Calculated properties

a-InGaZnO4 cooled at a rate of 270 × 10¹² K/s, O atom (of a hydroxyl; neighbours Zn at 1.99 Å (which has 4 O), In at 2.17 Å (6 O), In at 2.45 Å (6 O); H at 1.006 Å; 1.01 Å from the defect) at interstitial H (charge -1; as a hydroxyl; nearest metals Ga at 2.5 Å, Zn at 2.6 Å, Zn at 2.7 Å, In at 2.7 Å and Zn at 2.8 Å)
functional: LAK ΔSCF on r²SCAN geometries
remark: a learned potential made the glass; it may ionize in a larger cell; metals trap two of the electrons, and in HSE06 such forms are almost never as stable as charge +1; includes a lasting rearrangement of the glass; without the cell's charged background, about 0.2 eV higher per unit of positive charge
ΔEB(O 1s) with respect to the pristine-film O average: 0.53 eV

amorphous ZrO2 on an amorphous Al2O3 substrate, O atom (bonded to 3 Al at 1.77 to 1.85 Å; 2.4 Å from the defect's centre; 3.7 Å into the amorphous Al2O3 from the interface) at an O vacancy (charge 0; 3.1 Å into the amorphous Al2O3 from the interface) in a stack
functional: HSE06 ΔSCF
remark: atoms' shifts narrowly missed their lab check; one small model of the interface; includes a wider rearrangement of the stack
O 1s core-level shift (CLS) referenced to the same atom in the defect-free cell: 0.03 eV

amorphous In-Ga-Zn oxide (In:Ga:Zn = 1:3:6), O atom (neighbours Ga at 1.90 Å (which has 5 O), Zn at 1.91 Å (4 O), Zn at 2.01 Å (5 O), Zn at 2.22 Å (4 O)), defect-free, quenched sample 4
functional: r²SCAN ΔSCF
remark: not checked against measurements; a learned potential made the glass
ΔEB(O 1s) with respect to the pristine-film O average: 0.04 eV

amorphous Ta2O5 film with TiN(001) top and bottom electrodes and 5.2 × 10¹⁴ cm⁻² of extra oxygen, O atom (bonded to 2 Ta at 1.92 to 2.08 Å and 1 Ti at 2.59 Å; 2.4 Å into the amorphous Ta2O5 from the electrode's outer plane) in a stack
functional: PBEsol ΔSCF on r²SCAN geometries
remark: atoms' shifts narrowly missed their lab check; one small model of the interface; the shift's zero is unsure by a few tenths of an eV
O 1s binding energy shift relative to the average in amorphous Ta2O5 at 3 to 5.5 Å from the metal: 0.11 eV
initial-state term of ΔEB(O 1s) relative to the mean EB at 3–5.5 Å from the metal in the a-Ta2O5: 0.31 eV
final-state screening component of the O 1s XPS shift relative to the mean line 3–5.5 Å into the amorphous Ta2O5 from the metal: -0.20 eV